Crystal; Symmetry; System; Functional; Remark; Result
AsPO5; P212121; holes; r²SCAN+SOC; The holes are so heavy that they may hop rather than move in bands, which the calculation assumes; "thermopower S with 1e+18 carriers/cm³ at room temperature 769 μV/K; thermopower S with 1e+19 carriers/cm³ at room temperature 571 μV/K; thermopower S with 1e+20 carriers/cm³ at room temperature 372 μV/K; thermopower S with 1e+21 carriers/cm³ at room temperature 172 μV/K"
vanadium diarsenide; C2/m, No. 12; positive charge carriers (holes); r²SCAN+SOC; The undoped crystal's own electrons and holes change the coefficient by 10 μV/K or more up to 10²¹ per cm³ at 300 K, up to 10²¹ at 600 K and up to 10²¹ at 900 K, and the second set's often at heavier doping and lower temperature too. Those values, of which some even have their sign reversed, hang on the overlap, and on giving electrons and holes the same relaxation time. r2SCAN can close a real gap. HSE06 gives these bands no gap; "thermopower S with 1e+18 carriers/cm³ at room temperature -22 μV/K; thermopower S with 1e+19 carriers/cm³ at room temperature -21 μV/K; thermopower S with 1e+20 carriers/cm³ at room temperature -15 μV/K; thermopower S with 1e+21 carriers/cm³ at room temperature 36 μV/K"
Ca3WO6; C2/m; electrons; HSE06+SOC; -; "thermopower S with 1e+18 carriers/cm³ at room temperature -620 μV/K; thermopower S with 1e+19 carriers/cm³ at room temperature -422 μV/K; thermopower S with 1e+20 carriers/cm³ at room temperature -232 μV/K; thermopower S with 1e+21 carriers/cm³ at room temperature -76 μV/K"
Ca2CdAs2; Cmc2_1, No. 36; free carriers (electrons); r²SCAN+SOC; -; "thermopower S with 1e+18 carriers/cm³ at room temperature -314 μV/K; thermopower S with 1e+19 carriers/cm³ at room temperature -173 μV/K; thermopower S with 1e+20 carriers/cm³ at room temperature -99 μV/K; thermopower S with 1e+21 carriers/cm³ at room temperature -38 μV/K"
Rb2H7P3O9; P-1; electrons; HSE06+SOC; -; "thermopower S with 1e+18 carriers/cm³ at room temperature -576 μV/K; thermopower S with 1e+19 carriers/cm³ at room temperature -379 μV/K; thermopower S with 1e+20 carriers/cm³ at room temperature -193 μV/K; thermopower S with 1e+21 carriers/cm³ at room temperature -46 μV/K"
BiScTe3; R3m, No. 160; positive charge carriers (holes); HSE06+SOC; -; "thermopower S with 1e+18 carriers/cm³ at room temperature 40 μV/K; thermopower S with 1e+19 carriers/cm³ at room temperature 86 μV/K; thermopower S with 1e+20 carriers/cm³ at room temperature 67 μV/K"
AgZn2GaS4; I-42m, No. 121; free carriers (electrons); HSE06+SOC; -; "thermopower S with 1e+18 carriers/cm³ at room temperature -288 μV/K; thermopower S with 1e+19 carriers/cm³ at room temperature -116 μV/K; thermopower S with 1e+20 carriers/cm³ at room temperature -30 μV/K"
CuTaS3; Pnma, No. 62; free carriers (electrons); HSE06+SOC; -; "thermopower S with 1e+18 carriers/cm³ at room temperature -628 μV/K; thermopower S with 1e+19 carriers/cm³ at room temperature -430 μV/K; thermopower S with 1e+20 carriers/cm³ at room temperature -236 μV/K; thermopower S with 1e+21 carriers/cm³ at room temperature -57 μV/K"
tellurium dioxide; P-1, No. 2; free carriers (electrons); HSE06+SOC; -; "thermopower S with 1e+18 carriers/cm³ at room temperature -537 μV/K; thermopower S with 1e+19 carriers/cm³ at room temperature -342 μV/K; thermopower S with 1e+20 carriers/cm³ at room temperature -171 μV/K; thermopower S with 1e+21 carriers/cm³ at room temperature -71 μV/K"
AgHgSBr; Pmma; electrons; HSE06+SOC; -; "thermopower S with 1e+18 carriers/cm³ at room temperature -346 μV/K; thermopower S with 1e+19 carriers/cm³ at room temperature -162 μV/K; thermopower S with 1e+20 carriers/cm³ at room temperature -45 μV/K"
Ba3SrS4; Cmmm, No. 65; free carriers (electrons); HSE06+SOC; -; "thermopower S with 1e+18 carriers/cm³ at room temperature -496 μV/K; thermopower S with 1e+19 carriers/cm³ at room temperature -302 μV/K; thermopower S with 1e+20 carriers/cm³ at room temperature -128 μV/K; thermopower S with 1e+21 carriers/cm³ at room temperature -33 μV/K"
MgPdPt2O6; Cmmm; electrons; r²SCAN+SOC; The undoped crystal's own electrons and holes change the coefficient by 10 μV/K or more up to 10¹⁹ per cm³ at 900 K, and the second set's often at heavier doping and lower temperature too. Those values, of which some even have their sign reversed, hang on the gap, and on giving electrons and holes the same relaxation time. r2SCAN usually makes a gap too narrow. HSE06 gives these bands a gap of 2.18 eV; "thermopower S with 1e+18 carriers/cm³ at room temperature -662 μV/K; thermopower S with 1e+19 carriers/cm³ at room temperature -464 μV/K; thermopower S with 1e+20 carriers/cm³ at room temperature -269 μV/K; thermopower S with 1e+21 carriers/cm³ at room temperature -108 μV/K"
Li2MgBr4; Cmmm, No. 65; free carriers (electrons); HSE06+SOC; -; "thermopower S with 1e+18 carriers/cm³ at room temperature -346 μV/K; thermopower S with 1e+19 carriers/cm³ at room temperature -162 μV/K; thermopower S with 1e+20 carriers/cm³ at room temperature -45 μV/K"
CsPt2Se3; R-3m, No. 166; free carriers (electrons); r²SCAN+SOC; The undoped crystal's own electrons and holes change the coefficient by 10 μV/K or more up to 10¹⁸ per cm³ at 900 K, and the second set's often at heavier doping and lower temperature too. Those values hang on the gap, and on giving electrons and holes the same relaxation time. r2SCAN usually makes a gap too narrow. HSE06 gives these bands a gap of 1.59 eV; "thermopower S with 1e+18 carriers/cm³ at room temperature -498 μV/K; thermopower S with 1e+19 carriers/cm³ at room temperature -302 μV/K; thermopower S with 1e+20 carriers/cm³ at room temperature -128 μV/K; thermopower S with 1e+21 carriers/cm³ at room temperature -33 μV/K"
CaCdSn; P-62m, No. 189; positive charge carriers (holes); r²SCAN+SOC; The undoped crystal's own electrons and holes change the coefficient by 10 μV/K or more up to 10²⁰ per cm³ at 300 K, up to 10²⁰ at 600 K and up to 10²⁰ at 900 K, and the second set's often at heavier doping and lower temperature too. Those values, of which some even have their sign reversed, hang on the overlap, and on giving electrons and holes the same relaxation time. r2SCAN can close a real gap. HSE06 gives these bands no gap; "thermopower S with 1e+18 carriers/cm³ at room temperature -69 μV/K; thermopower S with 1e+19 carriers/cm³ at room temperature -68 μV/K; thermopower S with 1e+20 carriers/cm³ at room temperature -60 μV/K; thermopower S with 1e+21 carriers/cm³ at room temperature 20 μV/K"
ZnO2; Pa-3; electrons; r²SCAN+SOC; -; "thermopower S with 1e+18 carriers/cm³ at room temperature -775 μV/K; thermopower S with 1e+19 carriers/cm³ at room temperature -576 μV/K; thermopower S with 1e+20 carriers/cm³ at room temperature -378 μV/K; thermopower S with 1e+21 carriers/cm³ at room temperature -181 μV/K"
InGa2As3; Cc, No. 9; positive charge carriers (holes); r²SCAN+SOC; The undoped crystal's own electrons and holes change the coefficient by 10 μV/K or more up to 10¹⁸ per cm³ at 900 K, and the second set's often at heavier doping and lower temperature too. Those values hang on the gap, and on giving electrons and holes the same relaxation time. r2SCAN usually makes a gap too narrow. HSE06 gives these bands a gap of 0.91 eV; "thermopower S with 1e+18 carriers/cm³ at room temperature 437 μV/K; thermopower S with 1e+19 carriers/cm³ at room temperature 247 μV/K; thermopower S with 1e+20 carriers/cm³ at room temperature 100 μV/K; thermopower S with 1e+21 carriers/cm³ at room temperature 39 μV/K"
TiS5; Cmcm; holes; HSE06+SOC; -; "thermopower S with 1e+18 carriers/cm³ at room temperature 39 μV/K; thermopower S with 1e+19 carriers/cm³ at room temperature 138 μV/K; thermopower S with 1e+20 carriers/cm³ at room temperature 26 μV/K"
t-CPPD (Ca2P2O7·2H2O); -; positive charge carriers (holes); HSE06+SOC; The holes are so heavy that they may hop rather than move in bands, which the calculation assumes; "thermopower S with 1e+18 carriers/cm³ at room temperature 749 μV/K; thermopower S with 1e+19 carriers/cm³ at room temperature 550 μV/K; thermopower S with 1e+20 carriers/cm³ at room temperature 352 μV/K; thermopower S with 1e+21 carriers/cm³ at room temperature 153 μV/K"
pyrite-type MgSe2; Pa-3; electrons; r²SCAN+SOC; -; "thermopower S with 1e+18 carriers/cm³ at room temperature -638 μV/K; thermopower S with 1e+19 carriers/cm³ at room temperature -441 μV/K; thermopower S with 1e+20 carriers/cm³ at room temperature -248 μV/K; thermopower S with 1e+21 carriers/cm³ at room temperature -88 μV/K"
LiGa; Fd-3m; electrons; r²SCAN+SOC; The undoped crystal's own electrons and holes change the coefficient by 10 μV/K or more up to 10²¹ per cm³ at 300 K, up to 10²¹ at 600 K and up to 10²¹ at 900 K, and the second set's often at heavier doping and lower temperature too. Those values hang on the overlap, and on giving electrons and holes the same relaxation time. r2SCAN can close a real gap. HSE06 gives these bands no gap; "thermopower S with 1e+18 carriers/cm³ at room temperature -10 μV/K; thermopower S with 1e+19 carriers/cm³ at room temperature -11 μV/K; thermopower S with 1e+20 carriers/cm³ at room temperature -17 μV/K; thermopower S with 1e+21 carriers/cm³ at room temperature -41 μV/K"
Bi4Se3S3; Pmc21; electrons; r²SCAN+SOC; The undoped crystal's own electrons and holes change the coefficient by 10 μV/K or more up to 10¹⁸ per cm³ at 900 K, and the second set's often at heavier doping and lower temperature too. Those values hang on the gap, and on giving electrons and holes the same relaxation time. r2SCAN usually makes a gap too narrow. HSE06 gives these bands a gap of 1.11 eV; "thermopower S with 1e+18 carriers/cm³ at room temperature -503 μV/K; thermopower S with 1e+19 carriers/cm³ at room temperature -307 μV/K; thermopower S with 1e+20 carriers/cm³ at room temperature -124 μV/K; thermopower S with 1e+21 carriers/cm³ at room temperature -24 μV/K"
YInS2; R3m, No. 160; free carriers (electrons); r²SCAN+SOC; The undoped crystal's own electrons and holes change the coefficient by 10 μV/K or more up to 10¹⁸ per cm³ at 900 K, and the second set's often at heavier doping and lower temperature too. Those values hang on the gap, and on giving electrons and holes the same relaxation time. r2SCAN usually makes a gap too narrow. HSE06 gives these bands a gap of 1.46 eV; "thermopower S with 1e+18 carriers/cm³ at room temperature -552 μV/K; thermopower S with 1e+19 carriers/cm³ at room temperature -355 μV/K; thermopower S with 1e+20 carriers/cm³ at room temperature -178 μV/K; thermopower S with 1e+21 carriers/cm³ at room temperature -88 μV/K"
SrAl2(PO4)2F2; P2_12_12_1, No. 19; free carriers (electrons); r²SCAN+SOC; -; "thermopower S with 1e+18 carriers/cm³ at room temperature -437 μV/K; thermopower S with 1e+19 carriers/cm³ at room temperature -246 μV/K; thermopower S with 1e+20 carriers/cm³ at room temperature -94 μV/K; thermopower S with 1e+21 carriers/cm³ at room temperature -18 μV/K"
GeP2S6; R3, No. 146; positive charge carriers (holes); HSE06+SOC; -; "thermopower S with 1e+18 carriers/cm³ at room temperature 745 μV/K; thermopower S with 1e+19 carriers/cm³ at room temperature 547 μV/K; thermopower S with 1e+20 carriers/cm³ at room temperature 349 μV/K; thermopower S with 1e+21 carriers/cm³ at room temperature 153 μV/K"
Ge3(PO4)F3; P1, No. 1; free carriers (electrons); r²SCAN+SOC; -; "thermopower S with 1e+18 carriers/cm³ at room temperature -602 μV/K; thermopower S with 1e+19 carriers/cm³ at room temperature -405 μV/K; thermopower S with 1e+20 carriers/cm³ at room temperature -220 μV/K; thermopower S with 1e+21 carriers/cm³ at room temperature -95 μV/K"
anti-Ruddlesden-Popper Sr4Sb2O; I4/mmm; holes; HSE06+SOC; -; "thermopower S with 1e+18 carriers/cm³ at room temperature 430 μV/K; thermopower S with 1e+19 carriers/cm³ at room temperature 245 μV/K; thermopower S with 1e+20 carriers/cm³ at room temperature 103 μV/K; thermopower S with 1e+21 carriers/cm³ at room temperature 21 μV/K"
calcium peroxide; I4/mmm, No. 139; positive charge carriers (holes); r²SCAN+SOC; -; "thermopower S with 1e+18 carriers/cm³ at room temperature 734 μV/K; thermopower S with 1e+19 carriers/cm³ at room temperature 536 μV/K; thermopower S with 1e+20 carriers/cm³ at room temperature 338 μV/K; thermopower S with 1e+21 carriers/cm³ at room temperature 150 μV/K"
Mg2ScO2(BO3); Pbam, No. 55; positive charge carriers (holes); HSE06+SOC; -; "thermopower S with 1e+18 carriers/cm³ at room temperature 675 μV/K; thermopower S with 1e+19 carriers/cm³ at room temperature 477 μV/K; thermopower S with 1e+20 carriers/cm³ at room temperature 282 μV/K; thermopower S with 1e+21 carriers/cm³ at room temperature 104 μV/K"
lithium orthotantalate; P2/c, No. 13; positive charge carriers (holes); HSE06+SOC; -; "thermopower S with 1e+18 carriers/cm³ at room temperature 720 μV/K; thermopower S with 1e+19 carriers/cm³ at room temperature 522 μV/K; thermopower S with 1e+20 carriers/cm³ at room temperature 324 μV/K; thermopower S with 1e+21 carriers/cm³ at room temperature 138 μV/K"
stannite copper cadmium tin selenide; -; free carriers (electrons); r²SCAN+SOC; The undoped crystal's own electrons and holes change the coefficient by 10 μV/K or more up to 10¹⁸ per cm³ at 300 K, up to 10¹⁹ at 600 K and up to 10¹⁹ at 900 K, and the second set's often at heavier doping and lower temperature too. Those values hang on the gap, and on giving electrons and holes the same relaxation time. r2SCAN can close a real gap; "thermopower S with 1e+18 carriers/cm³ at room temperature -77 μV/K; thermopower S with 1e+19 carriers/cm³ at room temperature -55 μV/K; thermopower S with 1e+20 carriers/cm³ at room temperature -41 μV/K"
Sr3Ga2N4; C2/c, No. 15; free carriers (electrons); HSE06+SOC; -; "thermopower S with 1e+18 carriers/cm³ at room temperature -317 μV/K; thermopower S with 1e+19 carriers/cm³ at room temperature -139 μV/K; thermopower S with 1e+20 carriers/cm³ at room temperature -39 μV/K"